## V2O3F (space group Amm2)
r2SCAN+U shifted to the HSE06 gap results
index of refraction along a at a wavelength of 589 nm: 2.94
refractive index n along [010] at λ = 589 nm: 3.23
refractive index along the c axis at 589 nm: 2.89

## Na2MgMoO4 (space group P2/m)
HSE06 results
computed direct gap Eg^dir: 1.59 eV

## BaAu2GaGe (space group I-4m2)
r2SCAN results
remark: metallic, and in good metals electrons carry most of the heat
carrier thermal conductivity at 300 K according to the Wiedemann–Franz law: 27 W/m·K
K/G: 2.58
longitudinal sound velocity: 3.22 km/s
transverse elastic wave velocity vt: 1.63 km/s
mean sound speed: 1.82 km/s
Debye characteristic temperature: 190 K
minimal lattice thermal conductivity (k_min): 0.44 W/m·K

## RaRuF6 (space group R-3m)
r2SCAN results
energy above the convex hull: 0.0 meV/atom
E_coh: 4.52 eV per atom
D_calc: 5.94 g/cm3
E_form (SOC): -2.893 eV per atom

## BiInAl2Se6 (space group C2/c)
r2SCAN+rVV10 results
mean atomic volume: 26.3 Å³/atom

## Rb3YU2Te6 (space group C2/m)
r2SCAN+rVV10 results
formation energy: -1.38 eV per atom

## ScMgAgIn (space group F-43m)
r2SCAN results
CIELAB lightness L*: 71
CIELAB a*: 10
CIELAB b*: -1
chroma in the CIE L*a*b* colour space: 10

## Ca2Mg3In2 (space group C2/m)
r2SCAN results
formation energy: -0.30 eV per atom